Simulation summary

crystal & symmetry & method & result \\
\hline
monoclinic Zn3MgS3Se & Cm & r2SCAN & density 3.891 g/cm³; mean distance to the nearest neighbour 2.361 Å; lattice constant a 12.92 Å; lattice constant b 3.906 Å; lattice constant c 6.790 Å; β of the conventional cell 99.91 ° \\
trigonal NbHfZrN3 & P3m1 & r2SCAN & density 9.774 g/cm³; mean distance to the nearest neighbour 2.232 Å; lattice constant a 3.194 Å; lattice constant c 7.781 Å; mean distance from the Hf site to its 6 nearest neighbours 2.236 Å \\
rhombohedral In2B5N6P & R3m & r2SCAN & density 5.108 g/cm³; mean distance to the nearest neighbour 1.652 Å; lattice constant a 2.928 Å; lattice constant c 52.37 Å; mean distance from the In site to its 4 nearest neighbours 2.077 Å \\
Ti5MoCN5 & P3m1 & r2SCAN & density 5.971 g/cm³; mean distance to the nearest neighbour 2.115 Å; lattice constant a 3.003 Å; lattice constant c 14.86 Å; mean distance from the Mo site to its 6 nearest neighbours 2.185 Å \\